First-principles data

Task: estimate the r2SCAN+rVV10 result for the perovskite phase of LaAlO$_3$ ((001) layer biaxially strained by -2%, I4/mcm space group) (remark: not checked against measurements).
Answer: mean bond distance around La 2.627 Å, shortest La–X bond (X = any bonded atom) 2.540 Å, ECoN(La) 11.3, greatest distance of any La atom from its ideal site 0.00 Å, mean bond distance around Al 1.881 Å and shortest Al–X bond (X = any bonded atom) 1.863 Å